Calculated properties

At the r2SCAN+SOC level, tetragonal Zr2Co2Pd (space group P4/mbm, #127) shows a m_L(Zr) with spins along the c direction of 0.000 Bohr magnetons and a Zr orbital magnetic moment (spin quantization axis along a) of -0.003 Bohr magnetons. At the r2SCAN+SOC level, orthorhombic Li2MnBr4 (space group Cmmm, #65) shows a m_L(Mn) with spins along the c direction of 0.012 Bohr magnetons and a Mn orbital magnetic moment (spin quantization axis along a) of 0.013 Bohr magnetons. According to r2SCAN+SOC, orthorhombic Fe3Ni3Pd2 (space group Pmmm, #47) has a m_orb(Pd) for M ∥ b of 0.029 Bohr magnetons and a Pd orbital magnetic moment (spin quantization axis along a) of 0.029 Bohr magnetons. At the r2SCAN+SOC level, tetragonal YTaCo2 (space group P4/mmm, #123) shows a m_L(Y) with spins along the c direction of 0.000 Bohr magnetons and an Y orbital magnetic moment (spin quantization axis along a) of -0.013 Bohr magnetons. According to r2SCAN+SOC, YFe2As2 (space group I4/mmm) has a m_orb(Fe) for M ∥ [110] of 0.075 Bohr magnetons and a m_orb(Fe) for M ∥ [1 −1 0] of 0.071 Bohr magnetons. According to r2SCAN+SOC, triclinic C19H11Cl2MnN3 (space group P-1, #2) has a Mn orbital moment for magnetization along [1 0.24 0.97] of 0.003 Bohr magnetons and a Mn orbital moment for magnetization along [0.04 1 0.09] of 0.003 Bohr magnetons. According to r2SCAN+SOC, tetragonal MnFe2Ni (space group I4/mmm, #139) has a m_L(Mn) with spins along the c direction of 0.015 Bohr magnetons, a m_L(Fe) with spins along the c direction of 0.054 Bohr magnetons, a Mn orbital magnetic moment (spin quantization axis along a) of 0.014 Bohr magnetons and a Fe orbital magnetic moment (spin quantization axis along a) of 0.051 Bohr magnetons. According to r2SCAN+SOC, monoclinic MgFe2O4 (space group C2/m, #12) has a Fe orbital moment for magnetization along [1 0.75 0.15] of 0.016 Bohr magnetons and a Fe orbital moment for magnetization along [0.16 0.37 1] of 0.016 Bohr magnetons. According to r2SCAN+SOC, tetragonal V4Rh5Pt4 (space group I4/m, #87) has a Pt orbital magnetic moment (spin quantization axis along a) of 0.015 Bohr magnetons. According to r2SCAN+SOC, rhombohedral ScTa2Mn9 (space group R-3m, #166) has a Ta orbital moment for magnetization along [0.50 1 −0.59] of -0.013 Bohr magnetons and a Ta orbital moment for magnetization along [0.50 1 0.05] of -0.009 Bohr magnetons. At the r2SCAN+SOC level, orthorhombic Sc5ZrCo6 (space group Cmmm, #65) shows a m_L(Zr) with spins along the c direction of -0.012 Bohr magnetons and a m_orb(Zr) for M ∥ b of -0.011 Bohr magnetons. At the r2SCAN+SOC level, tetragonal Fe6AlSn (space group P4/mmm, #123) shows a m_L(Al) with spins along the c direction of -0.002 Bohr magnetons, a m_L(Sn) with spins along the c direction of 0.005 Bohr magnetons and an Al orbital magnetic moment (spin quantization axis along a) of -0.003 Bohr magnetons.